Calculated properties

crystal, symmetry, theory, mean imaginary dielectric constant ε₂ due to interband transitions at wavelengths of 800 to 2500 nm
Ca2GaSn2, "C2/m, monoclinic", DFT-r2SCAN, 26
YSc2Zn3, "P4/mmm, tetragonal", DFT-r2SCAN, 13
V2CrFe, "P4/mmm, tetragonal", DFT-r2SCAN, 32
BiTi2Se6, "C2/m, monoclinic", r2SCAN+rVV10, 12
Ca4InSnN2, Amm2, DFT-r2SCAN, 10
Y2PtSi3, "Fmmm, orthorhombic", DFT-r2SCAN, 16
ScZrTa2C4, "I4/mmm, tetragonal", DFT-r2SCAN, 8.8
BaRu2Si2, "Fddd, orthorhombic", DFT-r2SCAN, 23
Zr2Pd3, "I4/mmm, tetragonal", DFT-r2SCAN, 30
La2Pd6As3, "P-62m, hexagonal", DFT-r2SCAN, 34
Ta2Pd8Al, "Immm, orthorhombic", DFT-r2SCAN, 27
Ca2Ni2P, C2/c, DFT-r2SCAN, 24